Simulation summary

A niobium dopant on a hafnium site in baddeleyite-type hafnium oxide (net spin 0 μB at charge +1 and 1 μB at charge 0) was studied in HISS (remark: such values missed their lab check), where its emission linewidth at 0 K for electron capture by the +1 charge state equals 0.61 eV.